r2SCAN-D4/SMD//B3LYP-D4 predicts that the aqueous reaction HF + Sn(OH)3(OSnF2(OH)) → SnF3(OH) + Sn(OH)4 (undissociated molecules at 1 mol/L in pure water, no explicit solvent) (remark: checked against only a few measurements; the continuum hydrates HF too weakly) has a Δ_rG(25 °C) of -25.1 kJ/mol.

PBE0-D3(BJ)/SMD//B3LYP-D4 predicts that the reaction of H₂O₂ with Ge(GeH₃)₂(OGeH₃)₂ in water to give H₂O and Ge(GeH₃)(OGeH₃)₃ (undissociated molecules at 1 mol/L in pure water, no explicit solvent) (remark: checked against only a few measurements) has a Δ_rG(25 °C) of -360.9 kJ/mol.

DLPNO-CCSD(T)/CBS//B3LYP-D4 plus ωB97M-V/SMD solvation gives the aqueous conversion of H₃PO₄ and SiF(OH)₂(CH₂SiH₃) into SiH₃(CH₃) and SiF(OH)₂(OP(O)(OH)₂) (undissociated molecules at 1 mol/L in pure water, no explicit solvent) (remark: checked against only a few measurements) a Δ_rG(25 °C) of -80.3 kJ/mol.

ωB97M-V/C-PCM//B3LYP-D4 gives the reaction of HF with Si(OH)₃(CF₃) in water to give CHF₃ and SiF(OH)₃ (undissociated molecules at 1 mol/L in pure water, no explicit solvent) (remark: checked against only a few measurements) a Δ_rG(25 °C) of -168.3 kJ/mol.

ωB97M-V/C-PCM//B3LYP-D4 gives the aqueous reaction NH2OH + SiH(GeH3)3 → SiH(GeH3)2(ONH2) + GeH4 (undissociated molecules at 1 mol/L in pure water, no explicit solvent) (remark: checked against only a few measurements) a Δ_rG(25 °C) of -44.0 kJ/mol.

PBE0-D3(BJ)/SMD//B3LYP-D4 predicts that the aqueous reaction H3PO4 + GeF3(NH2) → NH3 + P(O)(OH)2(OGeF3) (undissociated molecules at 1 mol/L in pure water, no explicit solvent) (remark: checked against only a few measurements) has a Δ_rG(25 °C) of 25.8 kJ/mol.

LC-ωPBE-D3(BJ)/SMD//B3LYP-D4 gives the aqueous reaction H3PO4 + W(O)2(OH)(NHW(O)2(OH)) → W(O)2(OH)(OP(O)(OH)2) + W(O)2(OH)(NH2) (undissociated molecules at 1 mol/L in pure water, no explicit solvent) (remark: checked against only a few measurements) a Δ_rG(25 °C) of -42.0 kJ/mol.

PBE0-D3(BJ)/SMD//B3LYP-D4 gives the reaction of HCl with HfF₃(NH₂) in water to give NH₃ and HfF₃Cl (undissociated molecules at 1 mol/L in pure water, no explicit solvent) (remark: checked against only a few measurements) a Δ_rG(25 °C) of -86.6 kJ/mol.